DFT results

Calculations on the gas-phase reaction BCl2(OiPr) → BCl2 + OiPr with CCSD(T)//PBE0-D3(BJ) (remark: not checked against measurements) yield a bond strength as the dissociation enthalpy at T = 298 K of 577.7 kJ/mol.
With RPBE ΔSCF on r²SCAN+rVV10 geometries, we obtain for an O atom (bonded to C, and to Mo of the surface) of intact adsorbed benzaldehyde on adsorbate-free Mo(110) (0.89 nm⁻² coverage) (remark: not checked against measurements) a core-level O 1s binding-energy shift (relative to O bonded to C in gaseous benzaldehyde, after adding the adsorbate-free surface's work function) of -1.92 eV.
Calculations on the gas-phase reaction Hf(CH3O)(MeCp)2(CH3) + cyclo[NHSiH2NHSiH2] → Hf(NHSiH2NHSiH2CH3)(CH3O)(MeCp)2 (second reactant: a molecular model of a silazane ring of two Si; surface modeled: silicon nitride) with transition-state theory with Eckart tunneling on PBE0-D3(BJ)//ωB97X-D3(BJ) (remark: not checked against measurements; a structure keeps a stray imaginary mode) yield a log₁₀[k∞(100 °C)/(cm³ molec⁻¹ s⁻¹)] of -25.9, a log₁₀[k∞(200 °C)/(cm³ molec⁻¹ s⁻¹)] of -24.0, a log₁₀[k∞(300 °C)/(cm³ molec⁻¹ s⁻¹)] of -22.7 and a log₁₀[k∞(400 °C)/(cm³ molec⁻¹ s⁻¹)] of -21.8.
Calculations on the aqueous cleavage of the Ge-F bond of [GeF5-F]²⁻ by water (3 further explicit waters, in pure water, dissociative path) with PBE0-D3(BJ)/SMD//B3LYP-D4 (remark: this method missed its lab check; in ωB97M-V/SMD it lies below a neighboring minimum, so is no barrier from that side; continuum solvation is poor at so high a charge) yield a free energy of the second transition state (formation of the Ge–O bond) relative to the isolated reactants at 25 °C of 77.2 kJ/mol.
With r²SCAN, we obtain for lanthanum and niobium co-doped ZrO2, monoclinic P21/c polymorph, 3.12% and 3.12% of cation sites respectively (σ = 0, single SQS configuration, Zr30LaNbO64) (remark: not checked against measurements) a ΔE relative to the polar Pca2_1 phase of -40.2 meV per formula unit.
With LAK, we obtain for Pd5InSe (P4/mmm) (r2SCAN structure) an a-axis ρ₀λ figure of merit in the constant-mean-free-path approximation of 21.4 ×10⁻¹⁶ Ω m², a ρλ along the c axis at constant λ of 22.2 ×10⁻¹⁶ Ω m² and a ratio λ/⟨σ⟩ of mean free path to direction-averaged conductivity (constant λ) of 21.6 ×10⁻¹⁶ Ω m².
Calculations on tetragonal YC2 (I4/mmm) (r2SCAN structure) with r²SCAN + SOC yield a ⟨vF⟩ of 10.5 ×10⁵ m/s.
Calculations on the aqueous conversion of [Cu(C6H5O7)(OH)(H2O)]²⁻ (distorted square pyramidal, doublet, ligand bound by 1 alcohol OH and 2 carboxyl O, protonated at coordinated alcohol O) to [Cu(C6H5O7)(OH)(H2O)2]²⁻ (octahedral, doublet, ligand bound by 1 alcohol OH and 2 carboxyl O, protonated at coordinated alcohol O) (balanced by liquid water; ligand, in any protonation state: citrate) with ωB97M-V/SMD//B3LYP-D4 with no outer waters (remark: not checked against measurements) yield a change in standard Gibbs free energy at 25 °C of 13.3 kJ/mol.
With B3LYP-D4/C-PCM, we obtain for the intermediate in the aqueous cleavage of the Si-O bond of SiH(OSiH3)2-OSiH3 (a cluster model of hydrogen silsesquioxane) by F⁻ (3 further explicit waters, etchant at 1 mol/L, associative path; at this point: adduct) a length of the Si–O bond to the leaving group of 1.782 Å, a length of the new Si-F bond of 1.782 Å and an angle θ between the newly formed bond and the bond to the leaving group (LG) of 177 °.
With ωB97M-V//r²SCAN+rVV10, we obtain for PhSH adsorbed on hydroxylated monoclinic HfO2(-111), with 2.3 terminal OH and 2.3 bridging OH per nm² (adsorbed without dissociation, 0.76/nm²) (remark: not checked against measurements) an E_ads (negative for stable adsorption) of -1.37 eV.
Calculations on the reaction SiHF3* → SiHF2* + F* on Ru(0001) with harmonic transition-state theory on RPBE//rev-vdW-DF2 (remark: the path may rise further; it probably has a faster way to split; only an estimate, as no saddle converged; the reactant is unbound in this method, so this means little) yield a 200 °C forward rate constant, log10(k/s⁻¹) of -0.4, a 300 °C forward rate constant, log10(k/s⁻¹) of 1.7 and a 400 °C forward rate constant, log10(k/s⁻¹) of 3.2.
Calculations on an O atom (bonded to 4 In; 3.00 Å from the defect) at interstitial H (charge -1; as H on metal; nearest metals In at 1.8 Å, In at 1.9 Å, In at 2.8 Å, In at 2.9 Å and In at 3.5 Å) in non-crystalline In2O3 with r²SCAN (remark: not checked against measurements; a learned potential made the glass; usually not the lowest form at this charge; without the cell's charged background, about 0.2 eV higher per unit of positive charge; with the core hole its sign may differ) yield an initial-state oxygen 1s core-electron binding energy minus its mean value in the film without defects of -0.12 eV and an O 1s binding energy shift in the initial-state approximation, relative to the same atom without the defect of -0.19 eV.